First-principles data

crystal; space group; system; method; remark; principal ¹³C hyperfine coupling constant of smallest magnitude [MHz]; intermediate-magnitude principal value of the ¹³C hyperfine tensor [MHz]; principal ¹³C hyperfine coupling constant of largest magnitude [MHz]; core-polarization contribution to the ¹³C isotropic hyperfine coupling constant [MHz]
3C-SiC; F-43m; B on C's site, 3C polytype, charge +1, spin 1, about C3v symmetry, nucleus: C with 4 Si at 1.88 to 1.89 Å, 6.16 Å from the atom with the most spin, mean of 6 alike; HSE; the ground state is unsure; 0.35; 0.39; 3.64; -1.17